gas-phase ion-pair formation e⁻ + ZnEt(nPr) → ZnEt⁻ + nPr⁺ (rearranged) + e⁻ / PBE0-D3(BJ)//ωB97X-D3(BJ) (remark: not checked against measurements) / thermochemical threshold at 0 K: 9.21 eV
gas-phase dissociative electron attachment e⁻ + MoCl4(NCMe)2 → MoCl3(NCMe)2 + Cl⁻, NCMe: acetonitrile / B2GP-PLYP-D3(BJ)//ωB97X-D3(BJ) (remark: not checked against measurements) / thermochemical threshold at 0 K: -0.55 eV
electron-attachment-induced cleavage of vapor-phase TiHCl2 into neutral TiHCl and the atomic chlorine anion / PBE0-D3(BJ)//ωB97X-D3(BJ) (remark: not checked against measurements) / thermochemical threshold at 0 K: 1.10 eV
gas-phase dissociative electron attachment e⁻ + SnH(OMe) → Sn(OMe) + H⁻ / PBE0-D3(BJ)//ωB97X-D3(BJ) (remark: not checked against measurements) / thermochemical threshold at 0 K: 1.99 eV